r2SCAN predicts that Hf3Si in P42/n, tetragonal has an average volume per atom of 19.8 Å3/atom. r²SCAN+rVV10 gives Nb2Co3Ge in P63/mmc, hexagonal a shear modulus μ of 98 GPa and an E-modulus of 253 GPa. r²SCAN+rVV10 predicts that InGeTe3 in P-31m, trigonal has a compression modulus of 27 GPa. r²SCAN+rVV10 predicts that PdTe4 in Pmna, orthorhombic has an average volume per atom of 28.1 Å3/atom. r2SCAN predicts that the (0001) facet of Ca3Ag2Al7 in R-3m, rhombohedral has a surface energy σ of 1.00 J/m^2. r2SCAN predicts that Y7In8GeTe16 in R-3m, rhombohedral has a magnetization M of 0.00 Bohr magnetons per atom. r2SCAN predicts that Zr3BiN in Cmcm has a magnetization M of 0.00 Bohr magnetons per atom. r²SCAN+rVV10 gives Ag2ZnSnSeS3 in Cm, monoclinic a shear modulus μ of 16 GPa and an E-modulus of 44 GPa.